{"compound": "amorphous SiO2 with 4.1 OH per nm²", "system": "etch step (*O)2SiF2 + HF(g) → (*O)SiF3 + *OH (HF breaking the Si-O back bond, with a neighbouring group of the surface as the proton's relay; once the site has reacted with 1 HF), at a site where one Si atom starts bonded to F at 1.57, F at 1.58, O at 1.59, O at 1.61 Å, 1.45 nm² cell", "method": "r²SCAN+rVV10", "remark": "not checked against measurements; one patch of a glass that a learned potential made; one site of one small amorphous model; the surface is metastable, as it has a lower form", "reactant adsorption energy before reaction (negative means binding) [eV]": -0.68, "E(product) − E(separated reactants) [eV]": -0.50, "energy change of reaction from isolated reactants to product, best site found [eV]": -0.69}
{"compound": "Si(001)-(2×1) with all other surface sites capped by H", "system": "reaction SiH2Cl2(g) → SiH2Cl* + Cl* (dissociative adsorption) at the two atoms of one dimer (bare Si and bare Si), 2.36 nm² slab cell", "method": "HSE06-D3(BJ)//r²SCAN+rVV10 with a ωB97M-V cluster correction", "remark": "not checked against measurements", "reactant adsorption energy (negative if bound) [eV]": -0.53, "energy of the product relative to the separated reactants [eV]": -2.50}
{"compound": "Si₀.₅Ge₀.₅(100) (2×1) reconstruction with one F on each atom of the dimers", "system": "etch step (*Ge)(*Si)SiF2 + HF(g) → (*Si)SiF3 + *GeH (HF breaking the Si-Ge back bond; once the site has reacted with 1 F2), starting site geometry: one Si bound to F (1.59 Å), F (1.59 Å), Si (2.34 Å) and Ge (2.38 Å), cell area: 1.22 nm²", "method": "ωB97M-V//r²SCAN+rVV10", "remark": "not checked against measurements; one random arrangement of the alloy", "reactant adsorption energy before reaction (negative means binding) [eV]": -0.51, "E(product) − E(separated reactants) [eV]": -1.09}
{"compound": "H-passivated Si₀.₇₅Ge₀.₂₅(001)-2×1, except at the reaction site, pseudomorphic to Si with −1.0% in-plane strain", "system": "reaction SiH2Cl2(g) → SiH2Cl* + Cl* (dissociative adsorption; SiH2Cl goes to the Ge atom and Cl to the Si atom) at the two atoms of one dimer (bare Si and bare Ge), 2.36 nm² slab cell", "method": "ωB97M-V//r²SCAN+rVV10", "remark": "not checked against measurements; one random arrangement of the alloy", "reactant adsorption energy (negative if bound) [eV]": -0.55, "energy of the product relative to the separated reactants [eV]": -2.27}